Q: What does r2SCAN ΔSCF on r2SCAN+rVV10 geometries give for a surface Ru atom (bonded to 6 Al and 4 Ru, and to Cl of the adsorbate; 0.1 Å above the adsorbate-free surface's top heavy atom; one of 2 alike) beside intact adsorbed SiMeCl3 on bare RuAl(110) (coverage 1.00 per nm²) (remark: its lab check passed, but had no case like this; at best metastable, as a reacted form is lower)?
A: The Ru 3d5/2 chemical shift referenced to the substrate's own Ru 3d5/2 line is 0.00 eV, the Ru 3d5/2 CLS in the initial-state approximation, relative to the substrate peak is 0.11 eV and the relaxation contribution to the Ru 3d5/2 chemical shift with respect to the substrate peak is -0.11 eV.